We ran transition-state theory on r2SCAN+rVV10 on the reaction OH* + PhSH → SPh* + H2O (PhSH = benzenethiol) on amorphous SiO₂ surface bearing 4.1 OH groups per nm² (supercell area 1.45 nm², p_gas = 10 Pa) (remark: this method missed its lab check on sticking probabilities; one patch of a glass that a learned potential made; the slab has a lower form) and found that its log10 of the net rate per site in s⁻¹, ignoring competing reactions (150 °C) is -13.6, its log10 of the net rate per site in s⁻¹, ignoring competing reactions (250 °C) is -11.4, its log10 of the net rate per site in s⁻¹, ignoring competing reactions (350 °C) is -10.0 and its log10 of the net rate per site in s⁻¹, ignoring competing reactions (450 °C) is -8.9.